compound, symmetry, system, measured, functional, remark, highest-frequency Γ mode without LO–TO splitting [1/cm]
rhombohedral CoPtO2, #166, "(10-10) biaxial strain, ε∥ = +3%, ε⊥ = 0", "unstrained CoPtO2 (delafossite, R-3m): highest zone-centre phonon 728 cm⁻¹ (A1g, highest of Raman-active modes only, Raman scattering)", DFT-r2SCAN, without LO-TO splitting, 646
Cd8S6SeTe, R3m, -, -, PET-OMAD-S (machine-learned potential), without LO-TO splitting, 292
Ti4CoPd, P4/mmm, -, -, DFT-PBEsol, without LO-TO splitting, 327
rhombohedral IrNi3Ta2, #166, -, -, DFT-PBEsol, without LO-TO splitting, 400
cubic AlOsMoLi, #216, under biaxial strain of +2.4% in the (001) plane, -, DFT-PBEsol, without LO-TO splitting, 470
orthorhombic ZrCd2O4, #74, -, -, DFT-r2SCAN, without LO-TO splitting, 633
SrZn2PbTeSe3, Pm, -, -, DFT-PBEsol, without LO-TO splitting, 231
monoclinic silver plumbite, #15, under biaxial strain of +2.4% in the (010) plane, -, DFT-PBEsol, without LO-TO splitting, 471